According to r2SCAN+rVV10 with HSE06 band edges, Pm-3m TbMg(100) on F-43m BeS(110) (remark: this method failed a lab check: a barrier's change between two metals on one substrate; 4f levels left out) has an electron barrier of 0.927 eV and a hole barrier of 3.15 eV.